Simulation summary

Q: What does DFT (r2SCAN) give for Li5CrMn3As4 [Cm]?
A: The calculated least direct gap is 0.76 eV.

Task: estimate the hybrid DFT (HSE06) result for BiPtTe5Br3 [Cc].
Answer: calculated least direct gap 1.41 eV